First-principles data

crystal; space group; system; method; remark; result; expt.
Cr₄B₆O₁₅; P2₁, #4; -; r²SCAN+U; the magnetic order is undecided; "maximum atomic magnetic moment μ_max 2.37 Bohr magnetons; saturation magnetization 0.00 T; magnetic energy difference ΔE = E_other − EFM (lowest-energy other order) -34 meV per magnetic atom"; -
Ta2ReTc; Fm-3m; -; DFT-PBEsol; -; ΔHf -0.45 eV/atom; -
CuSeO₄·H₂O; P1̄, #2; -; DFT-r2SCAN; -; "theoretical density 3.86 g/cc; formation energy with respect to competing phases -17 meV per atom; crystal binding energy relative to isolated atoms 3.64 eV/atom"; -
RuIrZn₂; Fm3̄m, #225; -; DFT-r2SCAN; -; bulk elastic modulus 211 GPa; -
Cr₂Mn₂Ge₂C; I4/mmm, #139; -; the learned potential PET-OMATPES, at its own relaxed structure and not DFT's; -; "volume V after geometry optimisation with a machine-learned force field 13.95 Å³ per atom; formation energy from a machine learning potential at its own optimized geometries -0.172 eV/atom; ML-potential decomposition energy (negative if stable, all structures relaxed with the same potential) 38 meV per atom"; -
Ba₄Ac₂GeTe₅; P3̄m1, #164; -; r²SCAN+rVV10; -; mean atomic volume 40.6 Å³ per atom; -
K2CuF5; P4/mmm; element: F, temperature: 600, vacancies: 2; PET-OMat, by classical dynamics; an upper limit; "log10 of the F tracer diffusion coefficient (or its upper bound) at 600 K with 2% F vacancies, from MD with a universal interatomic potential -7.03 cm²/s; log₁₀ F-ion conductivity (or upper bound) at 600 K with 2% F vacancies from MD with a universal interatomic potential -2.01 S/cm"; -
MnZrF₆; R3̄, #148; -; r²SCAN+U; -; "maximum atomic magnetic moment μ_max 4.28 Bohr magnetons; saturation magnetization 0.00 T; magnetic energy difference ΔE = E_other − EFM (lowest-energy other order) -1 meV per magnetic atom"; -
PdAs₂O₆; P3̄1m, #162; -; r²SCANh; -; calculated energy gap 3.17 eV; -
Mn3CrWN5; P21; -; r²SCAN+rVV10; -; mean atomic volume 12.2 Å³ per atom; -
Th(CN₂)₂; P4/mcc, #124; -; DFT-HSE06; -; calculated minimum direct energy gap 2.70 eV; -
Rb₂LiDyBr₆; Fm3̄m, #225; -; r²SCAN+rVV10; 4f moments left out; total magnetic moment per atom 0.00 μB per atom; -
HfVF₈; Cccm, #66; -; r²SCAN+rVV10; -; bulk elastic modulus 41 GPa; -
ZnAl₃ZrN₅; R3m, #160; -; DFT-HSE06; -; calculated minimum direct energy gap 3.65 eV; -
Ti₉Ge; Cmcm, #63; -; DFT-r2SCAN; -; mean atomic volume 17.0 Å³ per atom; -
Cs₃YBr₆; P2₁/c, #14; -; DFT-HSE06; -; calculated energy gap 5.72 eV; -
Tl₂PoSe₄; I4̄2d, #122; -; r²SCAN+rVV10; -; total magnetic moment per atom 0.00 μB per atom; -
Li₅DyS₄; R3̄m, #166; -; DFT-r2SCAN; -; mean atomic volume 18.1 Å³ per atom; -
LiI·6H₂O; R3̄, #148; -; r²SCAN+D3; -; total magnetic moment per atom 0.00 μB per atom; -
KFeO₂; I4̄2d, #122; -; r²SCAN+U; -; "mean linear CTE at 300 K (r2SCAN+U, full QHA) 13.6 ppm/°C; percentage of the positive CTE contribution offset by negative-Grüneisen modes at 300 K (r2SCAN+U) 9 %"; -
Cs₂SnI₃Br₃; Pmn2₁, #31; -; r²SCAN+rVV10; -; calculated energy gap 0.75 eV; Cs2SnI3Br3 (cubic, Fm-3m): band gap 1.43 eV
GeSb₄Te₄; P3̄m1, #164; -; vdW-DF3-opt2; -; ΔHf -0.08 eV/atom; -
LaYSc₂O₆; Pmc2₁, #26; -; derived from the RPA on formation and cohesion (on PBEsol's orbitals); -; ΔEf per O atom (RPA) -6.31 eV; -
LaN; Pmmn, #59; -; r²SCAN+rVV10; -; "theoretical density 6.86 g/cc; crystal binding energy relative to isolated atoms 6.10 eV/atom"; LaN (Fm-3m): density 6.9 g/cm³ (X-ray density), cohesive energy 1205 kJ/mol (heats of formation)
NaCrTiO₄; P2₁/m, #11; -; r²SCAN+rVV10; -; calculated minimum direct energy gap 2.10 eV; -
K₂AgCuF₆; P4/mmm, #123; -; DFT-r2SCAN; the magnetic order is undecided; total magnetic moment per atom 0.00 μB per atom; -
Li2CeAs2; P-3m1; -; DFT-r2SCAN; -; ΔHf -1.15 eV/atom; -
YNi6B4; P-6m2; -; DFT-r2SCAN; -; mean atomic volume 9.7 Å³ per atom; -
huntite-type YAl₃(BO₃)₄; -; -; DFT-r2SCAN; -; r2SCAN high-frequency relative permittivity 3.08; -
Ba2AuP; Fm-3m; -; DFT-r2SCAN; -; mean atomic volume 30.6 Å³ per atom; -
TlRe3Te4Cl2; I-4m2; -; r²SCAN+rVV10; -; calculated energy gap 1.23 eV; -
Pd₃Bi₂; P6̄m2, #187; -; DFT-r2SCAN; -; "theoretical density 11.71 g/cc; formation energy with respect to competing phases 100 meV per atom; crystal binding energy relative to isolated atoms 3.55 eV/atom; DOS at the Fermi level 0.57 per eV per atom"; -